We ran harmonic transition-state theory on r2SCAN+rVV10//rev-vdW-DF2 on the reaction Ru(acac)3* + H* → Ru(acac)2* + Hacac* on Ru(0001) (Hacac: acetylacetone (enol), acac: acetylacetonate) (remark: the same calculation in rev-vdW-DF2 missed its lab check on barriers; an adsorbed state has a lower form, perhaps behind a barrier; only an estimate, as no saddle converged) and found that its log10 of the forward rate constant in s⁻¹ (200 °C, per site at unit coverages) is 2.3, its log10 of the forward rate constant in s⁻¹ (300 °C, per site at unit coverages) is 4.2 and its log10 of the forward rate constant in s⁻¹ (400 °C, per site at unit coverages) is 5.5.
We ran DD-r2SCAN on an O–O defect pair (O_{i}–O_{i}) in bixbyite In2O3 (in its lowest form at each charge) (remark: the pair may not be bound; not checked against measurements) and found that its lowest principal value of the elastic dipole (positive if it expands the crystal) (charge +2, Fermi level at the valence band top) is 15.2 eV, its middle principal value of the elastic dipole (positive if it expands the crystal) (charge +2, Fermi level at the valence band top) is 18.1 eV and its highest principal value of the elastic dipole (positive if it expands the crystal) (charge +2, Fermi level at the valence band top) is 26.8 eV.
When the reaction [C2H3O2]* + TiCl4 → Cl* + [C2H3O2]TiCl3 at a full inhibitor layer of acetic acid (bound by AcOH + OH* → C2H3O2* + H2O; 3.4 per nm²), less one molecule per cell, on a-SiO2 (4.1 OH/nm²) (1.45 nm² cell, gas at 10 Pa) is calculated with transition-state theory on rev-vdW-DF2//r2SCAN+rVV10 (remark: not checked against measurements; an unconfirmed saddle; one patch of a glass that a learned potential made; the slab has a lower form; with estimated vibrations), the log10 of the rate constant of the reaction from the adsorbed state in s⁻¹ (250 °C) is -0.7.
When the reaction TiI4* + SiCl3* → TiI3* + SiCl3I* on Si-terminated C49-TiSi2(021) (axes a < c < b) is calculated with RPBE//rev-vdW-DF2 (remark: this method puts whole depositions too far uphill; the surface itself rearranges), the reaction energy (each species adsorbed separately) is 0.35 eV.
We ran harmonic transition-state theory on rev-vdW-DF2 on the reaction NH3* + F* → NH2* + HF* on Ir(111) precovered with 13.6 F per nm² (1.03 nm² cell) (remark: this method missed its lab check on clean surfaces' barriers; only an estimate, as no saddle converged; may be too fast, as any rise to the separated fragments isn't counted) and found that its log10 of the forward rate constant in s⁻¹ (200 °C, per site at unit coverages) is 1.4, its log10 of the forward rate constant in s⁻¹ (300 °C, per site at unit coverages) is 3.5 and its log10 of the forward rate constant in s⁻¹ (400 °C, per site at unit coverages) is 5.0.
We ran HSE06 on r2SCAN geometries on an O atom (bonded to 2 In and 1 Ga; to 3 In and 1 Ga without the defect; 3.61 Å from the defect) at interstitial H (charge +1; as a hydroxyl; nearest metals In at 2.6 Å, Zn at 2.6 Å, In at 2.7 Å, In at 2.8 Å and Ga at 3.2 Å) in amorphous In-Ga-Zn-O (In:Ga:Zn = 4:1:1) (remark: such values missed their lab check; a learned potential made the glass) and found that its quadrupole coupling C_Q of ¹⁷O is -3.44 MHz.
We ran RPBE on the vacancy-mediated jump of one Ru solute atom into an adjacent vacant Cu site in Cu (space group No. 225) (2.53 Å jump with fractional vector 0, 0.5, 0.5) (remark: not checked against measurements; not relaxed in its magnetic state) and found that its energy barrier is 1.01 eV.
We ran HSE06-D3(BJ)//r2SCAN+rVV10 on the reaction SnH2* → SnH* + H* (decomposition of an adsorbed fragment; the group's H moves to a surface Si atom that is bonded to its site) bridging neighbouring atoms of two dimers in one row (Si and Si) on otherwise clean Si(001)-2×1 (2.36 nm² cell) (remark: not checked against measurements; a state with two lone dangling bonds may have a lower, spin-polarized form) and found that its reaction energy is -0.41 eV.
We ran r²SCAN on interstitial O in a-InGaZnO4 at a reduced density of 4.75 g/cm³ (mean over sites) (remark: a learned potential made the glass; not checked against measurements, and a related check on crystals missed; the RPA puts such levels lower in energy) and found that its transition level below conduction band (0/-2) is 0.97 eV.
When a Ga atom (bonded to 5 O; 2.81 Å from the defect) at interstitial H (charge -1; as a hydroxyl; nearest metals Zn at 2.5 Å, Ga at 2.5 Å, Ga at 2.6 Å, Ga at 2.8 Å and Ga at 3.2 Å) in amorphous In-Ga-Zn-O (In:Ga:Zn = 2:3:1) is calculated with HSE06 on r2SCAN geometries (remark: such values missed their lab check; a learned potential made the glass; metals trap two of the electrons, and in HSE06 such forms are almost never as stable as charge +1), the quadrupole coupling C_Q of ⁷¹Ga is -12.7 MHz.
We ran PBEsol ΔSCF on r2SCAN geometries on Sb on Ga's site in CuAu-I ordered InGaAs2 (space group P-4m2) (In and Ga in alternate (001) planes (the real alloy is mostly random), charge +2, atom: In with 4 As at 2.61 to 2.67 Å, 4.2 Å from the defect) (remark: such values missed their lab check, which had only other elements; one k-point can split like atoms by about 0.3 eV) and found that its core-level In 3d binding-energy shift (relative to the perfect crystal) is 0.44 eV.
When an O atom (bonded to C, and to Hf of the surface; one of 2 alike) of intact adsorbed CO2 on HfO2(-111) (monoclinic, clean surface) (coverage 0.76 per nm²) is calculated with PBEsol ΔSCF on r2SCAN+rVV10 geometries (remark: not checked against measurements), the core-level O 1s binding-energy shift (relative to O bonded to C in gaseous CO2) is -4.64 eV.
When As at the Al position (AsAl) in sapphire (Al2O3) (charge -1, spin 1/2, about C3 symmetry, nucleus: Al with 6 O at 1.87 to 1.98 Å, 3.19 Å from the atom with the most spin) is calculated with PBEsol on HSE06 geometries (remark: the isotropic part lacks core polarization), the isotropic ²⁷Al hyperfine coupling a is -3.82 MHz and the axial ²⁷Al hyperfine coupling b (A∥ = a + 2b) is 1.12 MHz.
When atomic B on the Al-terminated θ-CuAl2(001) surface (1.4 B atoms/nm², most stable site) is calculated with rev-vdW-DF2, the vibrational frequency of B in the fixed host (lowest of three modes) is 427 cm⁻¹, the vibrational frequency of B in the fixed host (middle of three modes) is 514 cm⁻¹ and the vibrational frequency of B in the fixed host (highest of three modes) is 521 cm⁻¹.
When an O atom (bonded to C, and to 2 Mo of the surface) of intact adsorbed acetylacetone (enol) on Mo(110), with half a layer of O in threefold hollows (2×1) (coverage 0.89 per nm²) is calculated with RPBE ΔSCF on r2SCAN+rVV10 geometries (remark: its lab check passed, but had no case like this; at best metastable, as a reacted form is lower), the core-level O 1s binding energy (from the Fermi level, calibrated to one measured line) is 531.99 eV.
When the gas-phase dissociative ionization e⁻ + GaMe2(OEt) → GaMe2⁺ + OEt + 2 e⁻ is calculated with B2GP-PLYP-D3(BJ)//ωB97X-D3(BJ) (remark: not checked against measurements; a structure keeps a stray imaginary mode), the thermochemical threshold energy at 0 K is 10.00 eV.